Computed values

Q: What does HSE06 on r2SCAN geometries give for an O atom (of a hydroxyl; neighbours Ga at 1.97 Å (which has 4 O), In at 2.34 Å (5 O), In at 2.64 Å (6 O); H at 0.986 Å; 0.99 Å from the defect) at an O vacancy holding two H (charge +2; as one H on metal and a hydroxyl; the missing O was bonded to 2 In and 2 Ga; nearest metals Ga at 1.8 Å, In at 2.4 Å, Ga at 2.4 Å, In at 2.4 Å and Ga at 3.4 Å) in amorphous indium gallium oxide with an atomic In:Ga ratio of 3:1 (remark: such values missed their lab check; a learned potential made the glass; the sign means little, as η is near 1)?
A: The quadrupole coupling C_Q of ¹⁷O is 5.23 MHz and the field-gradient asymmetry η is 0.94.

Task: estimate the HSE06 on r2SCAN geometries result for an O atom (bonded to 1 In and 3 Zn at 1.91 to 2.36 Å) in amorphous In-Ga-Zn oxide (In:Ga:Zn = 2:1:2) (defect-free, quenched sample 7) (remark: such values missed their lab check; a learned potential made the glass).
Answer: quadrupole coupling C_Q of ¹⁷O -2.69 MHz

Task: estimate the binary-encounter-Bethe (BEB) theory on G0W0 levels//ωB97X-D3(BJ) result for gaseous As(NMe2)2 (name: bis(dimethylamido)arsenic) (remark: this method missed its lab check).
Answer: peak total electron-impact ionization cross section 21.9 Å²

Task: estimate the RPBE//rev-vdW-DF2 result for atomic F adsorbed on Si-terminated IrSi(011) (axes b < a < c) precovered with 5.1 Cl per nm² (1.57 nm² cell) (remark: the same calculation in rev-vdW-DF2 missed its lab check on clean surfaces).
Answer: adsorption energy (negative if bound) -3.95 eV and change in adsorption energy from the clean surface (positive if weaker) 1.15 eV

Q: What does r2SCAN+rVV10 give for the reaction O-H* + O-SnI3* → (O)2SnI2* + HI (later ligand exchange; following O-H* + SnI4 → O-SnI3* + HI; the grafted Sn is bonded to one O and one OH of the surface) on hydroxylated rutile SnO2(110), with 4.7 terminal OH and 4.7 bridging OH per nm² (1.29 nm² cell) (remark: sensitive to the slab's thickness)?
A: The length of the new Sn-O bond in the product is 1.97 Å.

Task: estimate the ωB97X-D3(BJ) result for gaseous singlet CoH(C2H5)I(PF3)3 (remark: a species has a lower, rearranged form; a species is a high-lying singlet, not what would really form).
Answer: dipole moment 2.83 D

Q: What does RPBE ΔSCF on r2SCAN+rVV10 geometries give for a Si atom (in C6H18N3Si; bonded to 3 N, and to 2 Pd of the surface) of reacted SiH(NMe2)3 (split into C6H18N3Si (on Pd) and H (on Pd)) on bare Pd(111) (coverage 0.95 per nm²) (remark: not checked against measurements; other products may be lower)?
A: The core-level Si 2p3/2 binding-energy shift (relative to Si bonded to H and 3 N in gaseous SiH(NMe2)3, after adding the adsorbate-free surface's work function) is -0.14 eV.

Q: What does r2SCAN meta-GGA give for vacancy-mediated migration of Ca in tetragonal IrO₂ (iridium oxide) (P4₂/mnm) (on Ir's site, paired with a vacancy of Ir) (remark: this method missed its lab check; a structure wasn't relaxed in its final electronic state)?
A: The activation energy of diffusion at a fixed vacancy concentration is 4.64 eV.

Q: What does r2SCAN meta-GGA give for cleavage on the (100) plane of PbSe (Fm-3m) (cut between atomic planes 3.09 Å apart, with Pb and Se outermost on both sides)?
A: The rigid separation energy (at a rigid opening of 1.4 Å) is 0.461 J/m², the rigid separation energy (at a rigid opening of 1.9 Å) is 0.534 J/m², the rigid separation energy (at a rigid opening of 2.6 Å) is 0.579 J/m², the rigid separation energy (at a rigid opening of 3.6 Å) is 0.599 J/m² and the rigid separation energy (rigidly separated, far apart) is 0.603 J/m².

Q: What does r2SCAN on HSE06 geometries give for a defect pair of a substitutional Zr impurity at the Al site and a vacancy on the N sublattice (Zr_Al–V_N) in wurtzite AlN (charge +1, spin 1/2, about Cs symmetry, nucleus: Zr with 4 N at 2.04 to 2.79 Å, part of the defect and with the most spin) (remark: hardly checked against measurements for such a metal; much of the isotropic part may be the PAW potential's error; the isotropic part is numerically unsure by about 3 MHz; the orbital term is left out, and may be large; the isotropic part lacks core polarization; in a test radical the isotropic part was over 25% off the all-electron value)?
A: The isotropic ⁹¹Zr hyperfine coupling a is -0.31 MHz.

Task: estimate the LAK with a full core hole on r2SCAN geometries result for an O atom (neighbours In at 2.08 Å (which has 5 O), In at 2.23 Å (6 O), In at 2.24 Å (5 O), In at 2.28 Å (6 O)) in amorphous In-Zn oxide (In:Zn = 2:1) (defect-free, quenched sample 3, 1 eV broadening, energy scale calibrated to ZnO's measured peak) (remark: such values missed their lab check; a learned potential made the glass).
Answer: onset of the O K-edge absorption (where the cross-section reaches 0.25 Mb) 531.29 eV, centroid of the O K-edge absorption (over 528 to 548 eV) 538.46 eV, peak energy of the O K-edge absorption (1st of 4 peaks) 533.1 eV, peak energy of the O K-edge absorption (2nd of 4 peaks) 536.6 eV, peak energy of the O K-edge absorption (3rd of 4 peaks) 540.7 eV and peak energy of the O K-edge absorption (4th of 4 peaks) 544.5 eV

Q: What does r2SCAN meta-GGA give for Zn on Ta's site in amorphous TaB2 (mean over sites) (remark: not checked against measurements; a learned potential made the glass; only 2 sites gave a value; sites were chosen for an easy hop of the host's atom)?
A: The binding energy to a neighbouring Ta vacancy (positive if they attract) is 0.16 eV.

Task: estimate the HSE06 hybrid DFT result for a substitutional Sc impurity at the Al site (Sc_Al) in sapphire (Al₂O₃) (charge +1, spin 1/2, about C1 symmetry, nucleus: Sc with 6 O at 1.98 to 2.12 Å, part of the defect, 4.29 Å from the atom with the most spin) (remark: transition-metal guests' couplings missed their lab check).
Answer: principal ⁴⁵Sc hyperfine value (smallest in size) 2.92 MHz, principal ⁴⁵Sc hyperfine value (middle in size) 2.98 MHz, principal ⁴⁵Sc hyperfine value (largest in size) 8.19 MHz and core-polarization part of the isotropic ⁴⁵Sc hyperfine coupling -0.17 MHz

Task: estimate the HISS result for H_i near the SiO₂/GaN(11̄00) interface (2.9 Å into the amorphous SiO2 from interface 2, bonded to 1 O at charge +1, bonded to 2 Ga at charge -1) (remark: one site in one model; shallow levels aren't counted; its depth differs with its charge).
Answer: stable charge across the gap of GaN 1 e

Task: estimate the r2SCAN+rVV10 with HSE06 band edges + a polaron self-interaction correction result for Au on Mg's site in Mg3CdTe4 (P-43m) (an ordered alloy) (remark: spin-orbit coupling matters here, and is left out; less sure for a partly filled d or f shell; may be too deep; the host's gap may be too narrow; this method missed its lab check).
Answer: transition level above valence band (0/-1) 1.13 eV and transition level below conduction band (0/-1) 1.62 eV

Q: What does r2SCAN ΔSCF give for an In atom (with a share of the trapped electrons; neighbours O at 2.18, 2.21 and 2.24 Å; nearest metal Ga at 2.66 Å; 1.88 Å from the defect) at an O vacancy holding one H (charge -1; as H on metal; the missing O was bonded to 1 In, 1 Ga and 1 Zn; nearest metals Ga at 1.6 Å, In at 1.9 Å, Zn at 1.9 Å, Ga at 3.2 Å and In at 3.5 Å) in a-InGaZnO₄ model prepared by cooling at 3 K/ps (remark: not checked against measurements; a learned potential made the glass; metals trap two of the electrons, and in HSE06 such forms are almost never as stable as charge +1; includes a lasting rearrangement of the glass; without the cell's charged background, about 0.2 eV higher per unit of positive charge)?
A: The core-level In 3d binding-energy shift (relative to its element's mean in the defect-free film) is -0.23 eV.